DFT results

1. substrate-free HfO2 film with a thickness of 6 cation layers, cut parallel to the (010) plane of the polar Pca21 crystal, c as the polar axis, uptake of 1 NH3 per surface in a 26 Å² cell: r²SCAN on r²SCAN+rVV10 geometries (remark: not checked against measurements; the bare film is only metastable) reaction energy per NH3 taken up by the bare film (negative if exothermic) -1.595 eV